Compound & Symmetry & System & Theory & Remark & Result \\
\hline
zirconium germanide Zr$_{3}$Ge$_{2}$ & P4/mbm, #127 & neutral point defect V$_\text{Zr}$ (4-fold site), 30-site supercell & HSE06 & - & average DOS within approximately ±0.4 eV of the Fermi level 0.523 states/eV per atom \\
tantalum tungsten molybdenum nitride Ta$_{2}$W$_{2}$MoN$_{5}$ & P-6m2, #187 & - & LDA & - & average DOS within approximately ±0.4 eV of the Fermi level 0.377 states/eV per atom \\
Pd-Au-Sn compound Pd$_{7}$Au$_{6}$Sn$_{3}$ & P4/mmm, #123 & neutral point defect Au$_\text{Sn}$ (next to 4 Au and 8 Pd), 32-site supercell & HSE06 & - & average DOS within approximately ±0.4 eV of the Fermi level 0.248 states/eV per atom \\
La6AlBi & P4/mmm & - & r2SCAN+D3(BJ)+SOC & - & average DOS within approximately ±0.4 eV of the Fermi level 1.151 states/eV per atom \\
ThRuSi3 & I4mm & neutral Si vacancy (5-fold site), 25-atom cell & r2SCAN+SOC & - & average DOS within approximately ±0.4 eV of the Fermi level 0.332 states/eV per atom \\
Co3AgCu & Pm & Au substituting for Cu (site 2 of 2), 1 in 8 & r²SCAN & - & average DOS within approximately ±0.4 eV of the Fermi level 0.701 states/eV per atom; spin polarisation in the vicinity of the Fermi level -61.83 %; total spin moment m$_{s}$ of the cell 44.74 μ_B; maximum spin magnetic moment on a single atom 2.034 μ_B \\
TaPtSe$_{2}$Te$_{2}$ & P-3m1, #164 & - & HSE12s & - & average DOS within approximately ±0.4 eV of the Fermi level 0.294 states/eV per atom \\
Ta-V-Fe compound Ta$_{2}$VFe$_{3}$ & R-3m, #166 & - & PBEsol & - & average DOS within approximately ±0.4 eV of the Fermi level 1.214 states/eV per atom; spin polarisation in the vicinity of the Fermi level -11.83 %; maximum spin magnetic moment on a single atom 0.784 μ_B \\
Zr$_{3}$S$_{2}$Te$_{4}$ & P3m1, #156 & - & TM & doubtful & average DOS within approximately ±0.4 eV of the Fermi level 0.269 states/eV per atom \\
Pd & - & point defect As$_\text{Pd}$, 1 out of 27 & r2SCAN+SOC & - & average DOS within approximately ±0.4 eV of the Fermi level 1.484 states/eV per atom \\
Hf$_{3}$Zr$_{2}$S$_{8}$Te$_{2}$ & P-3m1, #164 & neutral point defect Zr$_\text{Hf}$ (site 2 of 2), 45-site supercell & optB88-vdW & - & average DOS within approximately ±0.4 eV of the Fermi level 0.255 states/eV per atom \\
LaY2In6 & P6/mmm & - & mBEEF & - & average DOS within approximately ±0.4 eV of the Fermi level 0.459 states/eV per atom \\
potassium barium ruthenium oxide KBa$_{3}$Ru$_{2}$O$_{9}$ & P-3m1, #164 & - & r²SCAN & not the ground state & average DOS within approximately ±0.4 eV of the Fermi level 0.353 states/eV per atom; spin polarisation in the vicinity of the Fermi level 98.61 %; maximum spin magnetic moment on a single atom 1.345 μ_B \\
Ir-Zn compound IrZn$_{15}$ & P-6m2, #187 & point defect Ag$_\text{Zn}$ (site 1 of 5), 1 out of 45 & HSE06 & - & average DOS within approximately ±0.4 eV of the Fermi level 0.205 states/eV per atom \\
L12 Fe3Pt & Pm-3m & Bi substituting for Pt, 1 in 8 & HSE06 & doubtful: the cells may be in different spin or electronic states, so their differences needn't come from the stated change & average DOS within approximately ±0.4 eV of the Fermi level 0.372 states/eV per atom; spin polarisation in the vicinity of the Fermi level -46.18 %; total spin moment m$_{s}$ of the cell 77.18 μ_B; maximum spin magnetic moment on a single atom 3.318 μ_B \\
Co-Al compound Co$_{2}$Al$_{5}$ & P6$_{3}$/mmc, #194 & point defect Re$_\text{Co}$ (12-fold site), 1 out of 8 & r2SCAN+rVV10 & - & average DOS within approximately ±0.4 eV of the Fermi level 0.363 states/eV per atom \\